DFT results

At the r²SCAN level, Ti diffusion via vacancies in CoSi2 in Fm-3m (Co-site species + V_Co pair, chemical-potential range cut off by elemental precipitation or spontaneous vacancies, stability against other compounds not imposed) (remark: this method missed its lab check; an upper bound; diffusion in real samples may be far faster) shows an activation energy of diffusion with equilibrium vacancies (Co-rich) of 3.27 eV and an activation energy of diffusion with equilibrium vacancies (Si-rich) of 2.04 eV.

At the CCSD(T)//ωB97X-D3(BJ) level, the gas-phase ion-pair formation e⁻ + ZnH(OiPr) → Zn(OiPr)⁺ + H⁻ + e⁻ (remark: not checked against measurements) shows a thermochemical threshold energy at 0 K of 10.74 eV.

According to harmonic transition-state theory on optB88-vdW//rev-vdW-DF2, the surface reaction CH3CNHC_ads → CH3CNC_ads + H_ads on single-crystal Ru(10-15) (remark: the same calculation in rev-vdW-DF2 missed its lab check on barriers) has a log10 of the forward rate constant in s⁻¹ (200 °C) of 1.1, a log10 of the forward rate constant in s⁻¹ (300 °C) of 3.2, a log10 of the forward rate constant in s⁻¹ (400 °C) of 4.6 and a log10 of the backward rate constant in s⁻¹ (300 °C, per site at unit coverages) of 0.9.

According to ωB97M-V//ωB97X-D3(BJ), gas-phase MoCl2(CO) fragmenting into MoCl(CO) and atomic chlorine (remark: not checked against measurements; a ground state's spin is unsure) has a bond dissociation energy at 0 K of 3.59 eV.

According to HSE06 on r2SCAN geometries, a Zn atom (bonded to 4 O at 1.90 to 2.08 Å) in amorphous InGaZnO4 (cooled at 270 K/ps) (defect-free, quenched sample 6) (remark: such values missed their lab check; a learned potential made the glass; the sign means little, as η is near 1) has a quadrupole coupling C_Q of ⁶⁷Zn of 28.8 MHz.

According to ωB97M-V without VV10//ωB97X-D3(BJ), gaseous GaMe(SiMe3) (name: methyl(trimethylsilyl)gallium) has a dipole moment of 0.86 D.

At the rev-vdW-DF2 level, CHOH(ads) → COH(ads) + H(ads) on Si-terminated tetragonal MoSi2(112) shows a C-H distance in the transition state (breaking bond) of 1.62 Å, a magnitude of the transition state's imaginary frequency (rigid slab) of 779 cm-1, a net Bader charge on the adsorbate in the transition state of -1.49 e and a zero-point correction to the forward barrier of -0.15 eV.

At the rev-vdW-DF2 level, SiI3CH2CHCH2* → CH2CHCH2* + SiI3* on Si-terminated IrSi(011) (b < a < c) (remark: this method missed its lab check) shows an activation barrier from the adsorbed reactant of 0.80 eV and an energy of the transition state relative to the gas-phase reactant of -0.80 eV.

According to r2SCAN-D4//ωB97X-D3(BJ), gaseous OsI4 (name: osmium tetraiodide) (remark: not checked against measurements; probably a little low, as the bonds to iodine come out too short) has a vertical electron affinity of 2.51 eV and an anion vertical detachment energy of 3.61 eV.

According to r²SCAN, an O atom (bonded to 2 Ga; to 1 In and 2 Ga without the defect; 1.58 Å from the defect) at interstitial H (charge +1; as a hydroxyl; nearest metals Ga at 2.3 Å, In at 2.5 Å, Ga at 2.7 Å, Ga at 2.8 Å and In at 3.1 Å) in In-Ga-O in the amorphous phase (In:Ga at. ratio 1:2) (remark: not checked against measurements; a learned potential made the glass; without the cell's charged background, about 0.2 eV higher per unit of positive charge; with the core hole its sign may differ) has an initial-state O 1s binding-energy shift (relative to its element's mean in the defect-free film) of -0.16 eV and an initial-state O 1s binding-energy shift (relative to the same atom without the defect) of -0.07 eV.

According to B3LYP-D4/C-PCM, the fifth intermediate in the aqueous cleavage of the Si-O bond of Si(OSi(OH)3)F2-OSi(OH)3 (a cluster model of SiO2) by F⁻ (3 further explicit waters, etchant at 1 mol/L, associative path; at this point: adduct) has a Si-O distance (bond to the leaving group) of 2.109 Å.

At the rev-vdW-DF2//r2SCAN+rVV10 level, PCl3 adsorbed on a-Si2N2O surface with 1.7 NH2 nm⁻², 3.4 OH nm⁻² and 3.4 NH nm⁻² (1.18 nm² surface unit cell) (remark: not checked against measurements; one patch of a glass that a learned potential made; the slab has a lower form) shows a molecular adsorption energy (negative if bound) of -0.51 eV.